In3GaP4 [P-43m] was studied in SCAN, where its formation energy equals -0.34 eV per atom.
ordered Cd0.75Hg0.25Te [Cm] was studied in PET-OMat-S (machine-learned potential), where its formation energy equals -0.38 eV per atom.
Cd2Hg2ZnTe5 [R3m] was studied in PET-OMAD-S (machine-learned potential), where its formation energy equals -0.27 eV per atom.
Cs4Ga3BSe12 [P1] was studied in PBE, where its formation energy equals -0.75 eV per atom.
Within PET-MAD-S 1.6 (machine-learned potential), Ca3Hg3AsP2 [P-62m] is found to have a formation energy of -0.66 eV per atom.
Within LDA, vacancy-ordered double perovskite K2TiCl6 [Fm-3m] is found to have a formation energy of -2.14 eV per atom. Experimentally, it has a formation enthalpy of -1747 kJ/mol.
Within r²SCAN, MoFe2B4 [Immm] (remark: doubtful: it includes the strain energy of another functional's geometry) is found to have a formation energy of -0.28 eV per atom.
ordered Ta0.5Nb1.5O5 [Pm] was studied in PBEsol, where its formation energy equals -2.74 eV per atom.
HfGe2Si3N8 [Cm] was studied in PBEsol (remark: doubtful: it includes the strain energy of another functional's geometry), where its formation energy equals -0.76 eV per atom.
Within PBE+D3(BJ), Bi2InSbTe4Se2 [Cm] is found to have a formation energy of -0.25 eV per atom.
GaAl2P3 [I-4m2] was studied in PBE+D3 (remark: doubtful: it includes the strain energy of another functional's geometry), where its formation energy equals -0.57 eV per atom.
Within PBE+D3(BJ), HfSeS [C2/m] is found to have a formation energy of -1.52 eV per atom.
Within PBEsol, Be5Cd [R32] is found to have a formation energy of 0.29 eV per atom.
Sb4Se5S [Pmn21] was studied in SevenNet-0+D3(BJ) (machine-learned potential), where its formation energy equals -0.31 eV per atom.
A nanosheet of ordered W0.5Mo0.5O3 [Pm] (1-layer-thick film) was studied in LAK (remark: doubtful: it includes the strain energy of another functional's geometry), where its formation energy equals -2.22 eV per atom.
1T-Nb2CS2 was studied in PBE+rVV10L (remark: doubtful: it includes the strain energy of another functional's geometry), where its formation energy equals -0.92 eV per atom.
Within PET-OMat-S (machine-learned potential), Pb3GeSn2 [P3m1] is found to have a formation energy of 0.19 eV per atom.
Zn4Hf3ZrO12 [R3] was studied in PBEsol, where its formation energy equals -2.71 eV per atom.
Within r²SCAN+D3(BJ)-ATM, niobium(V) oxide [Cm] (remark: doubtful: it includes the strain energy of another functional's geometry) is found to have a formation energy of -2.84 eV per atom. Experimentally, Nb2O5 (phase not stated) has a formation enthalpy of -463.2 kcal/mol (298 K).
TiSnS3Se [Pm] was studied in r²SCAN+rVV10, where its formation energy equals -0.96 eV per atom.
Within PBEsol, ordered AlP0.5As0.5 [R3m] (remark: doubtful: it includes the strain energy of another functional's geometry) is found to have a formation energy of -0.50 eV per atom.
Cu2ZrP2 [P-3m1] was studied in LDA (remark: doubtful: it includes the strain energy of another functional's geometry), where its formation energy equals -0.74 eV per atom.
NbAsP [C2/m] was studied in PBE, where its formation energy equals -0.62 eV per atom.
Within PW91, Sr2ScVO6 [I4/m] is found to have a formation energy of -3.17 eV per atom.